First-principles data

compound; space group; method; closest atom–atom distance [Å]
monoclinic Mo₃Ag₂; C2/m; r²SCAN; 2.624
monoclinic Al₃GaP₄; Cm; GGA-PBEsol; 2.361
BiSb; P21/m; GGA-PBE; 2.951
monoclinic SnGeS₂; Cm; DFT-LDA; 2.589
monoclinic Ge₂SiC₃; Cm; GGA-PBE; 1.572
monoclinic RuPdGeSi; P2₁; r²SCAN; 2.457
monoclinic Pt₂AuAg; C2/m; GGA-PBEsol; 2.781
monoclinic Zn₂SSe; Cm; GGA-PBEsol; 2.318